When RhNiTeO₆ (#102) is calculated with r2SCAN+U, harmonic, the lowest ω_opt(Γ) (r2SCAN+U, < 0 if imaginary) is 115 cm^-1, the ω_max(Γ) (r2SCAN+U, no LO-TO splitting) is 735 cm^-1, the lowest phonon frequency at cell-doubling wave vectors (r2SCAN+U, negative if imaginary) is 65 cm^-1, the r2SCAN+U most negative phonon frequency (0 if no imaginary modes) is 0 cm^-1, the upper limit of the r²SCAN+U phonon spectrum is 737 cm^-1 and the r²SCAN+U mean phonon frequency ⟨ω⟩ is 396 cm^-1. We ran harmonic phonons (r2SCAN+U, with PBEsol+U's Born charges) on V₂In₂O₇ (#227) and found that its lowest ω_opt(Γ) (r2SCAN+U, < 0 if imaginary) is -88 cm^-1, its ω_max(Γ) (r2SCAN+U, no LO-TO splitting) is 780 cm^-1, its lowest phonon frequency at cell-doubling wave vectors (r2SCAN+U, negative if imaginary) is -139 cm^-1, its r2SCAN+U most negative phonon frequency (0 if no imaginary modes) is -139 cm^-1 and its upper limit of the r²SCAN+U phonon spectrum is 804 cm^-1. When V6O11 (P-1) is calculated with harmonic phonons (r2SCAN+U, with PBEsol+U's Born charges), the lowest ω_opt(Γ) (r2SCAN+U, < 0 if imaginary) is 122 cm^-1, the ω_max(Γ) (r2SCAN+U, no LO-TO splitting) is 757 cm^-1, the lowest phonon frequency at cell-doubling wave vectors (r2SCAN+U, negative if imaginary) is 71 cm^-1, the r2SCAN+U most negative phonon frequency (0 if no imaginary modes) is 0 cm^-1, the upper limit of the r²SCAN+U phonon spectrum is 780 cm^-1 and the r²SCAN+U mean phonon frequency ⟨ω⟩ is 390 cm^-1. We ran harmonic phonons (r2SCAN+U, with PBEsol+U's Born charges) on NiMgP₂O₇ (#5) and found that its lowest ω_opt(Γ) (r2SCAN+U, < 0 if imaginary) is 96 cm^-1, its ω_max(Γ) (r2SCAN+U, no LO-TO splitting) is 1145 cm^-1, its lowest phonon frequency at cell-doubling wave vectors (r2SCAN+U, negative if imaginary) is 40 cm^-1, its r2SCAN+U most negative phonon frequency (0 if no imaginary modes) is 0 cm^-1, its upper limit of the r²SCAN+U phonon spectrum is 1234 cm^-1 and its r²SCAN+U mean phonon frequency ⟨ω⟩ is 501 cm^-1. We ran harmonic phonons (r2SCAN+U, with PBEsol+U's Born charges) on CuMg14CdO16 (Pmmm) and found that its lowest ω_opt(Γ) (r2SCAN+U, < 0 if imaginary) is 127 cm^-1, its ω_max(Γ) (r2SCAN+U, no LO-TO splitting) is 649 cm^-1, its lowest phonon frequency at cell-doubling wave vectors (r2SCAN+U, negative if imaginary) is 91 cm^-1, its r2SCAN+U most negative phonon frequency (0 if no imaginary modes) is 0 cm^-1, its upper limit of the r²SCAN+U phonon spectrum is 700 cm^-1 and its r²SCAN+U mean phonon frequency ⟨ω⟩ is 374 cm^-1. When Cu3Mo2O9 (P-1) is calculated with harmonic phonons (r2SCAN+U, with PBEsol+U's Born charges), the lowest ω_opt(Γ) (r2SCAN+U, < 0 if imaginary) is 55 cm^-1, the r²SCAN+U mean phonon frequency ⟨ω⟩ is 370 cm^-1, the zero-point vibrational energy (ZPVE) calculated with r2SCAN+U is 68.8 meV per atom, the upper limit of the r²SCAN+U phonon spectrum is 995 cm^-1, the one-dimensional root-mean-square displacement of copper at 0 K from r2SCAN+U is 0.0444 Å and the r2SCAN+U mean force constant of Cu is 206 N/m. We ran harmonic phonons (r2SCAN+U, with PBEsol+U's Born charges) on HfMnSr₂O₆ (#87) and found that its lowest ω_opt(Γ) (r2SCAN+U, < 0 if imaginary) is 27 cm^-1, its ω_max(Γ) (r2SCAN+U, no LO-TO splitting) is 823 cm^-1, its lowest phonon frequency at cell-doubling wave vectors (r2SCAN+U, negative if imaginary) is 52 cm^-1, its r2SCAN+U most negative phonon frequency (0 if no imaginary modes) is 0 cm^-1, its upper limit of the r²SCAN+U phonon spectrum is 829 cm^-1 and its r²SCAN+U mean phonon frequency ⟨ω⟩ is 326 cm^-1. When pyrochlore V₂Lu₂O₇ is calculated with harmonic phonons (r2SCAN+U, with PBEsol+U's Born charges), the lowest ω_opt(Γ) (r2SCAN+U, < 0 if imaginary) is 35 cm^-1, the ω_max(Γ) (r2SCAN+U, no LO-TO splitting) is 766 cm^-1, the lowest phonon frequency at cell-doubling wave vectors (r2SCAN+U, negative if imaginary) is 20 cm^-1, the r2SCAN+U most negative phonon frequency (0 if no imaginary modes) is 0 cm^-1, the upper limit of the r²SCAN+U phonon spectrum is 788 cm^-1 and the r²SCAN+U mean phonon frequency ⟨ω⟩ is 332 cm^-1.